compound  space group  system  method  remark  substitution energy [eV]
BaCaS2  P63/mmc  Na substituting for Ca, 1 in 8  vdW-DF3-opt2  -  3.75
K2Mg3SiP4  C2  Sb substituting for Mg (site 1 of 3), 1 in 9  r2SCAN+SOC  -  3.96
In2Ga3Al3P8  Pm  Pb substituting for Al (site 2 of 3), 1 in 6  mBEEF  doubtful: it includes the strain energy of another functional's geometry  2.81
ScCoGa3  Pm-3m  silicon substitutional on gallium (14-fold site), 1 in 18  HSE06 hybrid DFT  -  0.14
CdI2-type titanium ditelluride  -  cobalt substitutional on titanium, 1 in 9  r2SCAN+rVV10  -  2.59
Cu3AsS4  P-43m  Pb substituting for As, 1 in 4  DFT (PBEsol)  -  -0.26
In2Ga4AsSb5  P3m1  bismuth substitutional on antimony (site 3 of 5), 1 in 15  r2SCAN meta-GGA  -  0.49
Ag2ZnSnS4  I-42m  Se substituting for Ag, 1 in 10  DFT (PBEsol)  -  1.88
Y3Co7Si2  C2/m  Ga substituting for Si, 1 in 6  MACE-MPA-0 (machine-learned potential)  -  0.95
HfPdIn  P31m  Sn substituting for In, 1 in 9  r2SCAN meta-GGA  -  0.00
scandium niobate  Pnc2  antimony substitutional on niobium, 1 in 8  HSE06 hybrid DFT  doubtful: it includes the strain energy of another functional's geometry  4.98
Sb2AsSe2  C2/m  phosphorus substitutional on antimony (3-fold site), 1 in 12  rVV10  -  0.46
Sc2InAlC  P4/mmm  tin substitutional on indium, 1 in 6  TM  doubtful: it includes the strain energy of another functional's geometry  -0.53
ordered Cd0.5Zn0.5Se0.75Te0.25  R3m  indium substitutional on cadmium (site 1 of 2), 1 in 8  r2SCAN meta-GGA  -  1.02
Ca3MoO6  R-3  tantalum substitutional on molybdenum (site 2 of 2), 1 in 4  r2SCAN meta-GGA  -  -1.23
Nb3WSi2C6  P3m1  Sn substituting for Si (site 1 of 2), 1 in 6  r2SCAN+SOC  -  1.25
In3NP2  I-4m2  S substituting for P, 1 in 10  r2SCAN+rVV10  -  -0.72
Zn3S2Se  P3m1  arsenic substitutional on selenium, 1 in 4  DFT-LDA  doubtful: it includes the strain energy of another functional's geometry  1.96
rocksalt lead selenide  -  nickel substitutional on lead, 1 in 16  mBEEF  doubtful: it includes the strain energy of another functional's geometry  1.28
AgP2VS6  -  magnesium substitutional on phosphorus in a sheet, 1 in 4  DFT (PBEsol)  not the ground state  0.17
Ga2AlPAs2  C2  Mg substituting for Ga (next to 3 As and 1 P), 1 in 12  r2SCAN meta-GGA  -  0.65
Au4Ag7  P-6m2  platinum substitutional on gold (11-fold site), 1 in 16  MS-B86bl  doubtful: it includes the strain energy of another functional's geometry  0.23
Ag4TeO4S  P2_13  cadmium substitutional on silver (3-fold site), 1 in 16  r2SCAN+rVV10  -  -0.38
CuGa3Al2O8  Imm2  nitrogen substitutional on oxygen (next to 2 Al and 2 Ga), 1 in 16  DFT (PBEsol)  -  2.74
beryllium telluride  P4_2/mnm  bismuth substitutional on tellurium, 1 in 16  DFT (PBEsol)  -  2.28
Ta2GaC MAX phase  P63/mmc  Lu substituting for Ta, 1 in 16  r2SCAN+SOC  -  -0.34
B2 NiAl  Pm-3m  Mn substituting for Ni, 1 in 16  r2SCAN+rVV10  -  1.34
B2 RhAl  Pm-3m  Li substituting for Al, 1 in 16  r2SCAN+rVV10  -  0.64
Zn2Mo3O8  P63mc  V substituting for Zn (4-fold site), 1 in 4  MS0  doubtful: it includes the strain energy of another functional's geometry  -1.73
wolframite InTaO4  P2/c  Nb substituting for Ta, 1 in 4  r2SCAN+D3(BJ)  doubtful: it includes the strain energy of another functional's geometry  0.74
HfZrAg  P4/nmm  lead substitutional on silver, 1 in 8  vdW-DF-cx  doubtful: it includes the strain energy of another functional's geometry  0.04
MgAl2Se4  I-42m  P substituting for Se, 1 in 20  r2SCAN meta-GGA  -  2.03